Computed values

NbMgLaSrO6 (I-4) | r²SCAN | DOS effective mass m_d* of the conduction band: 4.3 m_0 | effective DOS N_c (T = 300 K): 2.2e+20 cm⁻³ | energy distance from the lowest conduction band to the next: 0.19 eV | hole effective mass: 2.6 m_0 | m*_DOS,h: 5.0 m_0 | effective DOS N_v (T = 300 K): 2.8e+20 cm⁻³
BeLi2SiSe4 (I-4) | r²SCAN | DOS effective mass m_d* of the conduction band: 0.42 m_0 | effective DOS N_c (T = 300 K): 6.9e+18 cm⁻³ | energy distance from the lowest conduction band to the next: 0.55 eV | hole effective mass: 0.73 m_0 | m*_DOS,h: 0.69 m_0 | effective DOS N_v (T = 300 K): 1.4e+19 cm⁻³
In4GeS4 (Pa-3) | r²SCAN | DOS effective mass m_d* of the conduction band: 0.17 m_0 | effective DOS N_c (T = 300 K): 1.7e+18 cm⁻³ | energy distance from the lowest conduction band to the next: 0.97 eV | hole effective mass: 1.3 m_0 | m*_DOS,h: 2.7 m_0 | effective DOS N_v (T = 300 K): 1.1e+20 cm⁻³
Ti3Ba2O8 (C2/m) | r²SCAN | DOS effective mass m_d* of the conduction band: 4.8 m_0 | effective DOS N_c (T = 300 K): 2.6e+20 cm⁻³ | energy distance from the lowest conduction band to the next: 0.14 eV | hole effective mass: 2.3 m_0 | m*_DOS,h: 4.4 m_0 | effective DOS N_v (T = 300 K): 2.3e+20 cm⁻³